CaAg2Ga in R-3m, (11-20) surface, 11.3 Å film by DFT (PBEsol) → work function 3.89 eV
Ta4AlC3 in P63/mmc, W substituting for Ta (3-fold site), 12.5% W by DFT-LDA → density of states within about 0.4 eV of the Fermi level 0.341 states/eV per atom
tetragonal BaSr<sub>4</sub>Ca in P4/mmm, No. 123, (1 1 0) face, 6.7 Å thick by HSE06 hybrid DFT (remark: doubtful: it includes the strain energy of another functional's geometry) → surface energy 0.33 J/m²
V3Cr5 in P4/mmm by PET-OMat-S (machine-learned potential) (remark: without LO-TO splitting) → top optical phonon 334 cm⁻¹